DFT results

With optB88-vdW//r²SCAN+rVV10, we obtain for the reaction Si-H* + Hf(NMe2)4 → Si-NMe2* + HfH(NMe2)3 (Hf(NMe2)4 = tetrakis(dimethylamido)hafnium) at a full inhibitor layer of butylphosphonic acid (bound by BuPO3H2 + H* → PC4H10O3* + H2; 5.1 per nm²), less one molecule per cell, on Si(100)-(2×1):H with one H per dimer atom (1.18 nm² surface unit cell) (remark: not checked against measurements; a structure isn't fully relaxed; a surface atom is drawn up, over an unknown barrier; from a constrained structure, not a true saddle; other bonds change too) an apparent activation energy relative to the separated reactants of 3.08 eV and an activation barrier from the adsorbed state of 4.06 eV.
With DFT (r2SCAN), we obtain for an In atom (bonded to 6 O; 3.13 Å from the defect) at interstitial H (charge -1; as a hydroxyl; nearest metals Ga at 2.5 Å, Zn at 2.5 Å, In at 2.7 Å, Zn at 3.0 Å and In at 3.1 Å) in amorphous InGaZnO$_{4}$ with a low mass density of 5.24 g cm⁻³ (remark: not checked against measurements; a learned potential made the glass; it may ionize in a larger cell; metals trap two of the electrons, and in HSE06 such forms are almost never as stable as charge +1; includes a lasting rearrangement of the glass; without the cell's charged background, about 0.2 eV higher per unit of positive charge; with the core hole its sign may differ) an initial-state In 1s core-level binding energy shift relative to the In average in the defect-free film of -0.70 eV and an initial-state chemical shift of the In 1s XPS binding energy from the same atom's defect-free value of -0.40 eV.